Calculated properties

Mo3TiNa2O12 (R3, No. 146) / r2SCAN, an upper bound / depth of the polar well 42.8 meV per atom / barrier to reversing the polarisation 42.8 meV per atom
TiAlKO4 (I-4, No. 82) / r2SCAN, an upper bound / depth of the polar well 0.0 meV per atom / barrier to reversing the polarisation 0.0 meV per atom
Ge2P2S6 (C2/m) / r2SCAN+rVV10, an upper bound / depth of the polar well 0.0 meV per atom / barrier to reversing the polarisation 0.0 meV per atom
Pb3I4Br2 (R-3m, No. 166) / rev-vdW-DF2 / depth of the polar well 0.0 meV per atom / barrier to reversing the polarisation 0.0 meV per atom
SbI3Br2Cl6 (P-1, No. 2) / r2SCAN+rVV10, an upper bound / depth of the polar well 0.0 meV per atom / barrier to reversing the polarisation 0.0 meV per atom
Ge7Sb2Se10 (R-3m, No. 166) / r2SCAN+rVV10, an upper bound / depth of the polar well 0.0 meV per atom / barrier to reversing the polarisation 0.0 meV per atom
LuCuZnS3 (R3m) / r2SCAN / depth of the polar well 22.6 meV per atom / barrier to reversing the polarisation 23.8 meV per atom
NaBiTi2O6 (R3) / r2SCAN, an upper bound / depth of the polar well 28.6 meV per atom / barrier to reversing the polarisation 28.6 meV per atom
WO3 (tungsten trioxide) (R3c, No. 161) / r2SCAN+U / depth of the polar well 24.2 meV per atom / barrier to reversing the polarisation 24.2 meV per atom
Hg2PbI3Cl3 (R3, No. 146) / r2SCAN+rVV10 / depth of the polar well 36.6 meV per atom / barrier to reversing the polarisation 36.6 meV per atom
CaBrCl (calcium bromide chloride) (Pmn21, No. 31) / r2SCAN+rVV10, an upper bound / depth of the polar well 37.3 meV per atom / barrier to reversing the polarisation 37.3 meV per atom
Ag2TmSbS4 (C2, No. 5) / r2SCAN+rVV10 / depth of the polar well -0.7 meV per atom
NbBr5 (niobium pentabromide) (P-1, No. 2) / r2SCAN+rVV10 / depth of the polar well 0.0 meV per atom / barrier to reversing the polarisation 0.0 meV per atom
chalcostibite-type copper antimony diselenide / r2SCAN+rVV10, an upper bound / depth of the polar well 0.0 meV per atom / barrier to reversing the polarisation 0.0 meV per atom
PbSb2Te4 (R-3m, No. 166) / r2SCAN+rVV10, an upper bound / depth of the polar well 0.0 meV per atom / barrier to reversing the polarisation 0.0 meV per atom
NbOBr2 (C2) / r2SCAN+rVV10 / depth of the polar well 2.1 meV per atom / barrier to reversing the polarisation 2.1 meV per atom